DFT-r2SCAN gives a neutral Cu vacancy in BaLaCuSe3 (Pnma) (Cu-rich) an E_form of 0.95 eV.
DFT-r2SCAN gives the neutral point defect V_O in CaLaFeTiO6 (Pc) (O-rich growth conditions) an E_form of 4.61 eV.
DFT-r2SCAN gives the neutral point defect V_N in Ti3O3N2 (Cmcm) (N-rich growth conditions) an E_form of 2.40 eV.
DFT-r2SCAN predicts that the neutral point defect V_S in Cu2In2Te3S (C2) (S-rich growth conditions) has an E_form of 2.43 eV.
DFT-r2SCAN predicts that a neutral N vacancy in Zr3TiN4 (Pm-3m) (N-rich) has an E_form of 3.28 eV.
DFT-r2SCAN predicts that the neutral point defect V_Ni in Y3Ni6Si5 (Immm) (Ni-rich growth conditions) has an E_form of 1.13 eV.
DFT-r2SCAN predicts that the neutral point defect V_O in Ca2MgMoO6 (P21/c) (O-rich growth conditions) has an E_form of 5.14 eV.
r2SCAN+U gives a neutral Mn vacancy in Ba8Mn8O21 (Pm) (Mn-rich) an E_form of 5.18 eV.